DFT results

## HgCdS$_2$ (R3m, no. 160)
GGA-PBEsol results
unit-cell edge length a: 4.144 Å
lattice constant c: 20.25 Å
theoretical density: 6.237 g/cm3
mean NN distance: 2.529 Å

## WTiO4 (Cmmm), at 2 GPa
optB88-vdW results
mean atomic volume: 10.9 Å3/atom

## Mo$_2$Ba$_3$O$_7$ (I4/mmm, no. 139)
PET-OMat-S (machine-learned potential) results
polycrystalline shear modulus in the Voigt-Reuss-Hill approximation: 37.09 GPa
Hill-averaged Young's modulus: 99.96 GPa
stiffness matrix element C11: 133.6 GPa
stiffness matrix element C12: 110.3 GPa
stiffness matrix element C13: 76.09 GPa
stiffness matrix element C33: 193.3 GPa

## CdVLu (I4mm, no. 107)
r²SCAN results
remark: not the ground state
magnetization M: 1.25 Bohr magnetons per atom